Simulation summary

Q: What does r²SCAN give for SnGe3Si6 (I-4m2) (-2% uniaxial strain along [110])?
A: The volume per atom is 22.0 Å³/atom.

Q: What does M06 give for RbZn4P3 (R-3m) (on the lattice of KZn4P3)?
A: The computed Eg (direct) is 1.867 eV.

Q: What does PET-OMat-S (machine-learned potential) give for BiBrI₅InK₂ (#1)?
A: The shear modulus (VRH average) is 3.85 GPa, the isotropic Young's modulus in the Voigt–Reuss–Hill (VRH) scheme is 10.35 GPa, the highest phonon frequency at q = 0 for the cell used in the calculation is 112.1 cm^-1, the ΔH_mix relative to K₂InBiBr₆ (R3) and K₂InBiI₆ (R3) is 1.559 meV per atom, the Poisson's ratio νH in the Hill approximation is 0.345 and the longitudinal sound velocity vl (polycrystalline) is 2.043 km s⁻¹.

Task: estimate the PET-OMAD-S (machine-learned potential) result for Ru2CuAl6 (P-3m1).
Answer: elastic stiffness c44 39.38 GPa, Poisson's ratio νH in the Hill approximation 0.325, longitudinal sound velocity vl (polycrystalline) 5.823 km s⁻¹, isotropic aggregate VS 2.967 km s⁻¹ and Debye temperature from elastic constants 391.5 K

Q: What does HSE06 give for HfPt3B (Pm-3m) (on the lattice of HfRh3B)?
A: The average DOS within approximately ±0.2 eV of the Fermi level is 0.478 states/eV per atom.

Task: estimate the RPA@r²SCAN result for alpha-Ta2C (P-3m1).
Answer: formation energy -0.70 eV/atom
As measured, Ta2C (P-3m1) has a formation enthalpy of -210 kJ/mol (298.15 K).

Task: estimate the PET-MAD-S 1.6 (machine-learned potential) result for Na3LuBrCl5 (P1).
Answer: lowest optical-branch frequency at the BZ center (negative for an imaginary mode) 58.26 cm^-1

Q: What does HISS give for As₂Ga₅N₃ (#160) (on the lattice of Ga5N3P2)?
A: The computed energy band gap is 0.00 eV.

Task: estimate the PET-OMat-S (machine-learned potential) result for DyNi₄Sn (#65).
Answer: bulk modulus K 134 GPa

Q: What does TM give for GaW₃ (#223)?
A: The average DOS within approximately ±0.2 eV of the Fermi level is 0.380 states/eV per atom.

Q: What does HSE06+D3 give for CdI2-type vanadium diiodide?
A: The largest local magnetic moment (spin contribution) is 2.700 μ_B.

Task: estimate the HISS+SOC result for ILaN₂Th (#11) (at 2 GPa).
Answer: computed energy band gap 3.19 eV

Q: What does PBEsol+D3(BJ) give for Al₃BN₂P₂ (#115) (at 8 GPa) (remark: doubtful: the gap is so narrow that the bands may be crossed or inverted)?
A: The computed energy band gap is 0.13 eV.

Q: What does HSE06 give for HfSiS4 (I41/amd)?
A: The volume per atom is 20.6 Å³/atom.

Q: What does PBEsol give for Fe₂LaSi (#12) (remark: doubtful: it relaxed to a cell whose proportions differ from the given one's by over 8%)?
A: The average DOS within approximately ±0.4 eV of the Fermi level is 0.831 states/eV per atom, the degree of spin polarisation around EF is -6.14 % and the largest local magnetic moment (spin contribution) is 1.345 μ_B.

Task: estimate the HSE06 result for S₂Se₄Zr₃ (#164).
Answer: computed energy band gap 1.01 eV